Calculated properties

| Compound | Space group | Case | Theory | Remark | Result |
|---|---|---|---|---|---|
| BaB2GeO6 | R-3 | - | SevenNet-l3i5 (machine-learned potential) | - | frequency of the lowest Γ-point optical mode (negative values denote imaginary frequencies) 101.3 cm^-1 |
| LiCa2AgCl6 | R3 | - | AM05 | - | mh* (harmonic average over directions) 3.467 mₑ |
| MoNi3 | Pmmm | - | PET-OMat-S (machine-learned potential) | without LO-TO splitting | highest Γ-point phonon frequency 262 cm^-1 |
| TaMnPt2 | I4/mmm | - | PET-OMat-S (machine-learned potential) | - | B0 200 GPa |
| PtHgF6 | R-3 | +0.8% uniaxial strain along [0001] | GLLB-SC | - | calculated band gap 3.26 eV |
| C5H10N2Se2 | C2/c | on the lattice of C5H10N2S2 | HSE06+BSE | - | binding energy of the lowest zero-momentum exciton 1.316 eV |
| La2Rh4CoBi3 | P-4m2 | - | r²SCAN+SOC | - | net spin moment 0.24 μB/atom |
| Co2Pt7 | P-31m | - | LDA | - | mean density of states in a window of roughly ±0.2 eV centred on EF 1.203 states/eV per atom; spin polarization near the Fermi level -37.18 %; largest on-site spin moment 1.969 μB |
| WMn2Ge | P4/mmm | - | rSCAN | - | θD from the mean sound velocity 427.5 K |
| ordered Hf0.5Zr0.5Si | P4/mmm | +1% uniaxial strain along [100] | LDA | - | mean density of states in a window of roughly ±0.2 eV centred on EF 0.255 states/eV per atom; mean carrier speed at the Fermi energy 3.788 10⁵ m/s |
| V2CoNi3 | P4/mmm | - | LDA | - | mean density of states in a window of roughly ±0.2 eV centred on EF 1.134 states/eV per atom; spin polarization near the Fermi level -28.86 %; largest on-site spin moment 1.561 μB |
| TaNb2Mo8 | C2/m | +2% biaxial strain in the (001) plane, other dimensions held | HISS+SOC | - | mean density of states in a window of roughly ±0.4 eV centred on EF 0.386 states/eV per atom |
| Cu3BrI2 | Imm2 | - | TASK | - | calculated lowest direct bandgap 2.197 eV |
| Ag3CuSe2 | R32 | - | PET-OMAD-S (machine-learned potential) | - | atomic volume 20.2 Å³ per atom |
| CSe2 | P4_2/mnm | at 2 GPa | rVV10 | - | CBM effective mass 0.63 mₑ |
| HfAuF6 | Fm-3m | - | PBEsol | - | heat of formation -2.49 eV atom⁻¹ |